{"compound": "Ta12W", "space_group": "R-3m, rhombohedral", "method": "DFT-r2SCAN", "bulk resistivity times mean free path along the axis where the product is largest [×10⁻¹⁶ Ω m²]": 27.5}
{"compound": "CaAgMnCl6", "space_group": "P-31c", "method": "r2SCAN+U", "mean Bader basin volume V_Bader of Ag [Å³]": 18.3, "mean Bader basin volume V_Bader of Ca [Å³]": 13.2, "mean Bader basin volume V_Bader of Mn [Å³]": 10.2, "mean Bader basin volume V_Bader of Cl [Å³]": 29.1}
{"compound": "Pd2Zn6Al", "space_group": "C2/m, monoclinic", "method": "DFT-r2SCAN", "average Pd Bader charge [e]": -0.95, "average Zn Bader charge [e]": 0.05, "average Al Bader charge [e]": 1.59}
{"compound": "RbUNbO6", "space_group": "Imma", "method": "DFT-r2SCAN", "EFG Vzz (Nb) [×10²¹ V/m²]": -7.91, "(Vxx − Vyy)/Vzz at the Nb site": 0.13, "unsigned quadrupole coupling constant (QCC) of Nb [MHz]": 61.2, "highest NQR transition frequency for Nb [MHz]": 10.2}
{"compound": "Tl2Cu2SnS4", "space_group": "Ibam", "method": "r2SCAN shifted to the HSE06 gap", "calculated excess of the optical onset over the energy gap [eV]": 0.64, "E_onset (direct absorption, α = 10/μm) [eV]": 2.06, "coefficient of direct absorption for 589 nm light [per μm]": 12, "ideal solar conversion efficiency of a 0.5 micron thick PV cell without phonon-assisted absorption [%]": 15.4}
{"compound": "ZrAl7", "space_group": "Fm-3m", "method": "DFT-r2SCAN", "R(450 nm) [%]": 64, "R(550 nm) [%]": 69, "R(633 nm) [%]": 79, "R(650 nm) [%]": 79}
{"compound": "IrPtZn2", "space_group": "P4/mmm, tetragonal", "method": "DFT-r2SCAN", "mean Bader basin volume V_Bader of Ir [Å³]": 18.0, "mean Bader basin volume V_Bader of Pt [Å³]": 17.8, "mean Bader basin volume V_Bader of Zn [Å³]": 9.7}
{"compound": "Sc3HfAl4", "space_group": "Pmma", "method": "DFT-r2SCAN", "volume [Å³ per atom]": 19.1}
{"compound": "La3MgRh8", "space_group": "R3m, rhombohedral", "method": "DFT-r2SCAN", "formation energy per atom [eV per atom]": -0.60}
{"compound": "ZrCuAu2", "space_group": "Pmmn, orthorhombic", "method": "DFT-r2SCAN", "absorptive part ε2 of the interband dielectric function averaged from 800 to 2500 nm": 27}
{"compound": "Ca4PdAu", "space_group": "C2/c, monoclinic", "method": "DFT-r2SCAN", "average Ca Bader charge [e]": 1.21, "average Pd Bader charge [e]": -2.16, "average Au Bader charge [e]": -2.69}
{"compound": "Tl3CuZn2F9", "space_group": "C2/m, monoclinic", "method": "r2SCAN+U", "formation energy per atom [eV per atom]": -2.21}
{"compound": "InNbF6", "space_group": "R-3m, rhombohedral", "method": "DFT-r2SCAN", "average In Bader charge [e]": 1.01, "average Nb Bader charge [e]": 3.15, "average F Bader charge [e]": -0.69}
{"compound": "C12H14CoN4O6S2", "space_group": "P21/c, monoclinic", "method": "r2SCAN+rVV10", "minimum O–H interatomic distance [angstrom]": 0.97, "minimum C–H interatomic distance [angstrom]": 1.08, "minimum C–N interatomic distance [angstrom]": 1.17, "minimum O–N interatomic distance [angstrom]": 1.32, "minimum C–O interatomic distance [angstrom]": 1.35, "minimum C–S interatomic distance [angstrom]": 1.63}
{"compound": "Mn2Ir", "space_group": "Pnma, orthorhombic", "method": "DFT-r2SCAN", "electronic DOS at the Fermi energy [per eV per atom]": 0.45}
{"compound": "RbYMnSe3", "space_group": "Cmcm, orthorhombic", "method": "r2SCAN+rVV10", "formation energy per atom [eV per atom]": -1.67}
{"compound": "KCaAsCl6", "space_group": "P312, trigonal", "method": "r2SCAN + spin-orbit coupling", "valence-band spin splitting Δv [meV]": 8, "conduction-band spin splitting [meV]": 180}
{"compound": "WBr3Cl", "space_group": "P-1", "method": "r2SCAN+U+rVV10", "electron DOS effective mass [m_e]": 7.3, "conduction band effective density of states Nc at room temperature [per cm³]": 4.9e+20, "ΔE to next CB (same spin) [eV]": 0.11, "effective mass of a hole (m*h) [m_e]": 4.8, "hole density-of-states effective mass [m_e]": 5.2, "Nv at room temperature [per cm³]": 3e+20}
{"compound": "CaNd2Po4", "space_group": "P2/m, monoclinic", "method": "r2SCAN+rVV10", "formation energy per atom [eV per atom]": -1.44}
{"compound": "La2Ir2Ge", "space_group": "C2/c", "method": "DFT-r2SCAN", "elastic tensor component C44 [GPa]": 26.9, "elastic tensor component C55 [GPa]": 41.3, "elastic tensor component C66 [GPa]": 38.1, "elastic tensor component C15 [GPa]": -4.4, "elastic tensor component C25 [GPa]": 10.6, "elastic tensor component C35 [GPa]": -5.0}
{"compound": "CH2N4", "space_group": "P1, triclinic", "method": "r2SCAN+rVV10", "elastic tensor component C24 [GPa]": -3.9, "elastic tensor component C25 [GPa]": -3.3, "elastic tensor component C26 [GPa]": 7.2, "elastic tensor component C34 [GPa]": -16.5, "elastic tensor component C35 [GPa]": -17.7, "elastic tensor component C36 [GPa]": 11.6}
{"compound": "Cu3Co9O16", "space_group": "C222, orthorhombic", "method": "r2SCAN+U", "average Cu Bader charge [e]": 1.22, "average Co Bader charge [e]": 1.50, "average O Bader charge [e]": -1.07}
{"compound": "La3PtIn11", "space_group": "P4/mmm, tetragonal", "method": "DFT-r2SCAN", "density of states at the Fermi level with spin-orbit coupling [per eV per atom]": 0.42}
{"compound": "Na2BeSe2", "space_group": "Ibam, orthorhombic", "method": "DFT-r2SCAN", "electron m* (∥ a) [m_e]": 0.25, "electron effective mass along the c axis [m_e]": 0.26, "electron effective mass along b [m_e]": 0.26}